Computed values

In-Ga-Zn oxide (amorphous, 4:1:1 metal atomic ratio), In atom (bonded to 6 O at 2.07 to 2.30 Å), defect-free, quenched sample 4 by r2SCAN with semicore states (remark: such values missed their lab check, which had only other elements; a learned potential made the glass) → ¹¹⁵In NQCC (C_Q) 170 MHz
amorphous InGaZnO4 generated with a cooling rate of 3 K/ps, In atom (bonded to 5 O; 3.74 Å from the defect) at an O vacancy (charge 0; the missing O was bonded to 1 In, 1 Ga and 2 Zn; nearest metals Ga at 1.5 Å, Zn at 1.5 Å, In at 2.2 Å, Zn at 2.5 Å and Zn at 3.6 Å) by LAK on r2SCAN geometries (remark: such values missed their lab check, which had only other elements; a learned potential made the glass) → ¹¹⁵In NQCC (C_Q) 339 MHz
In-Ga-Zn oxide (amorphous, 10:1:1 metal atomic ratio), In atom (bonded to 5 O at 2.07 to 2.21 Å), defect-free, quenched sample 1 by HSE06 on r2SCAN geometries (remark: such values missed their lab check, which had only other elements; a learned potential made the glass; the sign means little, as η is near 1) → ¹¹⁵In NQCC (C_Q) 208 MHz
In-Ga-Zn oxide (amorphous, 1:3:6 metal atomic ratio), In atom (bonded to 5 O; 2.54 Å from the defect) at interstitial H (charge +1; as a hydroxyl; nearest metals Zn at 2.5 Å, In at 2.5 Å, Zn at 2.8 Å, In at 2.8 Å and Zn at 2.8 Å) by LAK on r2SCAN geometries (remark: such values missed their lab check, which had only other elements; a learned potential made the glass) → ¹¹⁵In NQCC (C_Q) 232 MHz
In-Ga-Zn oxide (amorphous, 2:1:1 metal atomic ratio), In atom (bonded to 6 O; 3.44 Å from the defect) at interstitial H (charge +1; as a hydroxyl; nearest metals In at 2.4 Å, In at 2.5 Å, Ga at 2.6 Å, In at 2.8 Å and In at 3.0 Å) by DFT-r2SCAN (remark: such values missed their lab check, which had only other elements; a learned potential made the glass) → ¹¹⁵In NQCC (C_Q) 317 MHz, quadrupolar asymmetry parameter ηQ 0.54
amorphous In-Zn-O with In:Zn = 1:3, In atom (bonded to 5 O; 2.18 Å from the defect) at an O vacancy (charge +2; the missing O was bonded to 1 In and 3 Zn; nearest metals Zn at 2.1 Å, In at 2.2 Å, Zn at 2.3 Å, Zn at 2.4 Å and In at 3.4 Å) by DFT-r2SCAN (remark: such values missed their lab check, which had only other elements; a learned potential made the glass; includes a lasting rearrangement of the glass) → ¹¹⁵In NQCC (C_Q) 223 MHz, quadrupolar asymmetry parameter ηQ 0.51
In-Ga-Zn oxide (amorphous, 2:2:1 metal atomic ratio), In atom (bonded to 5 O; 2.78 Å from the defect) at interstitial H (charge -1; as a hydroxyl; nearest metals Zn at 2.6 Å, In at 2.7 Å, In at 2.8 Å, In at 3.0 Å and Ga at 3.2 Å) by DFT-r2SCAN (remark: such values missed their lab check, which had only other elements; a learned potential made the glass; metals trap two of the electrons, and in HSE06 such forms are almost never as stable as charge +1; includes a lasting rearrangement of the glass) → ¹¹⁵In NQCC (C_Q) 154 MHz, quadrupolar asymmetry parameter ηQ 0.54
amorphous In-Ga-Zn oxide (In:Ga:Zn = 3:2:1), In atom (bonded to 5 O; 3.68 Å from the defect) at interstitial H (charge +1; as a hydroxyl; nearest metals Ga at 2.4 Å, In at 2.6 Å, In at 2.9 Å, In at 2.9 Å and In at 3.1 Å) by DFT-r2SCAN (remark: such values missed their lab check, which had only other elements; a learned potential made the glass; includes a lasting rearrangement of the glass) → ¹¹⁵In NQCC (C_Q) -403 MHz, quadrupolar asymmetry parameter ηQ 0.20
amorphous In-Ga-O with In:Ga = 1:1, In atom (bonded to 6 O at 2.10 to 2.32 Å), defect-free, quenched sample 2 by DFT-r2SCAN (remark: such values missed their lab check, which had only other elements; a learned potential made the glass) → ¹¹⁵In NQCC (C_Q) 176 MHz, quadrupolar asymmetry parameter ηQ 0.86
In-Ga-Zn oxide (amorphous, 1:3:2 metal atomic ratio), In atom (bonded to 5 O; 2.76 Å from the defect) at interstitial H (charge -1; as a hydroxyl; nearest metals Ga at 2.4 Å, In at 2.7 Å, In at 2.8 Å, Ga at 3.1 Å and Zn at 3.4 Å) by HSE06 on r2SCAN geometries (remark: such values missed their lab check, which had only other elements; a learned potential made the glass; metals trap two of the electrons, and in HSE06 such forms are almost never as stable as charge +1; the sign means little, as η is near 1) → ¹¹⁵In NQCC (C_Q) 145 MHz
In-Ga-Zn oxide (amorphous, 3:1:2 metal atomic ratio), In atom (with a share of the trapped electrons; neighbours O at 2.24, 2.26, 2.29, 2.30 and 2.34 Å; nearest metal Ga at 2.61 Å; 2.34 Å from the defect) at interstitial H (charge -1; as a hydroxyl; nearest metals In at 2.3 Å, In at 2.4 Å, In at 2.4 Å, In at 2.8 Å and In at 2.9 Å) by HSE06 on r2SCAN geometries (remark: such values missed their lab check, which had only other elements; a learned potential made the glass; it may ionize in a larger cell; metals trap two of the electrons, and in HSE06 such forms are almost never as stable as charge +1) → ¹¹⁵In NQCC (C_Q) -200 MHz, quadrupolar asymmetry parameter ηQ 0.13
In-Ga-Zn oxide (amorphous, 5:1:6 metal atomic ratio), In atom (bonded to 5 O; 4.00 Å from the defect) at an O vacancy holding one H (charge -1; as H on metal; the missing O was bonded to 1 In, 1 Ga and 1 Zn; nearest metals Ga at 1.8 Å, Zn at 2.1 Å, In at 2.7 Å, In at 3.0 Å and Zn at 3.0 Å) by DFT-r2SCAN (remark: such values missed their lab check, which had only other elements; a learned potential made the glass; it may ionize in a larger cell; metals trap two of the electrons, and in HSE06 such forms are almost never as stable as charge +1; includes a lasting rearrangement of the glass) → ¹¹⁵In NQCC (C_Q) 298 MHz, quadrupolar asymmetry parameter ηQ 0.87